We ran r²SCAN on S<sub>7</sub>SeSn<sub>3</sub>V in P3m1, #156 ((0001) biaxial strain, ε<sub>∥</sub> = +2%, ε<sub>⊥</sub> = 0) and found that its D(E) averaged from about 0.4 eV below to about 0.4 eV above E<sub>F</sub> is 0.263 states/eV per atom, its spin polarization near the Fermi level is 79.80 % and its max. atomic spin moment m<sub>s</sub> is 1.497 μ_B.
When O<sub>8</sub>Ti<sub>3</sub>V in C2/m, #12 (under uniaxial strain of +3% in the [010] direction) is calculated with GGA-PBEsol (remark: doubtful), the D(E) averaged from about 0.4 eV below to about 0.4 eV above E<sub>F</sub> is 0.276 states/eV per atom and the spin polarization near the Fermi level is 90.79 %.
We ran rVV10 on Bi<sub>2</sub>Ga<sub>2</sub>GeTe<sub>7</sub> in P-3m1, #164 and found that its D(E) averaged from about 0.4 eV below to about 0.4 eV above E<sub>F</sub> is 0.373 states/eV per atom.
When Fe2AsBr in P-6m2 (spins ferromagnetic) is calculated with GGA-PBEsol, the D(E) averaged from about 0.4 eV below to about 0.4 eV above E<sub>F</sub> is 1.005 states/eV per atom, the spin polarization near the Fermi level is -45.72 % and the max. atomic spin moment m<sub>s</sub> is 1.872 μ_B.
When Pt<sub>2</sub>RuSi<sub>8</sub>Ti in P2/m, #10 (pressure: 4 GPa) is calculated with r²SCAN, the D(E) averaged from about 0.4 eV below to about 0.4 eV above E<sub>F</sub> is 0.329 states/eV per atom.
We ran GGA-PBEsol on CoPt<sub>2</sub>RuSi<sub>8</sub> in P4mm, #99 and found that its D(E) averaged from about 0.4 eV below to about 0.4 eV above E<sub>F</sub> is 0.295 states/eV per atom.
We ran vdW-DF-cx on ordered LiGaS<sub>0.25</sub>Se<sub>1.75</sub> in P3m1, #156 and found that its D(E) averaged from about 0.4 eV below to about 0.4 eV above E<sub>F</sub> is 0.188 states/eV per atom.
When MoO<sub>6</sub>Re in Cmmm, #65 (under biaxial strain of +0.75% in the (100) plane) is calculated with GGA-PBE (remark: doubtful), the D(E) averaged from about 0.4 eV below to about 0.4 eV above E<sub>F</sub> is 0.225 states/eV per atom.
When BaO<sub>2</sub>SV in Pmm2, #25 (↑↓↑↓ spin stacking of (010) planes) is calculated with r2SCAN+rVV10, the D(E) averaged from about 0.4 eV below to about 0.4 eV above E<sub>F</sub> is 0.352 states/eV per atom and the max. atomic spin moment m<sub>s</sub> is 0.864 μ_B.
When ordered VS<sub>1.5</sub>Te<sub>0.5</sub> in P3m1, #156 is calculated with LDA, the D(E) averaged from about 0.4 eV below to about 0.4 eV above E<sub>F</sub> is 0.759 states/eV per atom, the spin polarization near the Fermi level is -14.13 % and the max. atomic spin moment m<sub>s</sub> is 0.477 μ_B.
We ran WC on AlHf<sub>2</sub>N<sub>3</sub>Ti<sub>2</sub> in P-3m1, #164 and found that its D(E) averaged from about 0.4 eV below to about 0.4 eV above E<sub>F</sub> is 0.291 states/eV per atom.
When NbPt<sub>3</sub>S<sub>6</sub>Se<sub>2</sub> in P2/m, #10 ((100) biaxial strain, ε<sub>∥</sub> = -3%, ε<sub>⊥</sub> = 0) is calculated with GFN1-xTB (tight binding), the D(E) averaged from about 0.4 eV below to about 0.4 eV above E<sub>F</sub> is 0.643 states/eV per atom, the strain energy per atom is 11.86 meV atom⁻¹ and the average in-plane normal stress (+ tensile, − compressive) is -4.137 GPa.
We ran PBE+D3(BJ) on Al<sub>2</sub>B<sub>2</sub>N<sub>3</sub>Sb in P3m1, #156 and found that its D(E) averaged from about 0.4 eV below to about 0.4 eV above E<sub>F</sub> is 0.107 states/eV per atom.
We ran LDA on Pb3P2As4Cl4 in P3m1 (at 2 GPa) (remark: doubtful) and found that its D(E) averaged from about 0.4 eV below to about 0.4 eV above E<sub>F</sub> is 0.189 states/eV per atom.
When HfMn4Al8 in I4/mmm is calculated with BLYP, the D(E) averaged from about 0.4 eV below to about 0.4 eV above E<sub>F</sub> is 0.725 states/eV per atom.
We ran LDA on CuO in P4/nmm, #129 and found that its D(E) averaged from about 0.4 eV below to about 0.4 eV above E<sub>F</sub> is 0.485 states/eV per atom.
When As<sub>6</sub>SbSn<sub>5</sub> in Cm, #8 is calculated with GGA-PBE, the D(E) averaged from about 0.4 eV below to about 0.4 eV above E<sub>F</sub> is 0.413 states/eV per atom.
We ran LAK on Co<sub>3</sub>Ni<sub>2</sub>Si<sub>10</sub> in Immm, #71 and found that its D(E) averaged from about 0.4 eV below to about 0.4 eV above E<sub>F</sub> is 0.196 states/eV per atom.
We ran r²SCAN on ordered Ta<sub>0.5</sub>Nb<sub>0.5</sub>N in P-6, #174 and found that its D(E) averaged from about 0.4 eV below to about 0.4 eV above E<sub>F</sub> is 0.109 states/eV per atom.
We ran WC on ordered PtGe<sub>0.25</sub>Si<sub>0.75</sub> in P2<sub>1</sub>, #4 and found that its D(E) averaged from about 0.4 eV below to about 0.4 eV above E<sub>F</sub> is 0.274 states/eV per atom.
When VTaGe4 in Pmc21 (+2% uniaxial strain along [001], other dimensions held) is calculated with rSCAN, the D(E) averaged from about 0.4 eV below to about 0.4 eV above E<sub>F</sub> is 0.544 states/eV per atom.
When Cu<sub>3</sub>S<sub>2</sub>Se in P-6m2, #187 (under uniaxial strain of +2.4% in the [0001] direction, other dimensions fixed) is calculated with rev-vdW-DF2, the D(E) averaged from about 0.4 eV below to about 0.4 eV above E<sub>F</sub> is 0.309 states/eV per atom.
When Mo<sub>3</sub>S<sub>5</sub>Se<sub>3</sub>Ta in Pm, #6 (under uniaxial strain of +1.5% in the [001] direction) is calculated with r²SCAN, the D(E) averaged from about 0.4 eV below to about 0.4 eV above E<sub>F</sub> is 0.217 states/eV per atom.
We ran GGA-PBE on K2W3O9 in P-3m1 (-1% uniaxial strain along [11-20]) and found that its D(E) averaged from about 0.4 eV below to about 0.4 eV above E<sub>F</sub> is 0.164 states/eV per atom.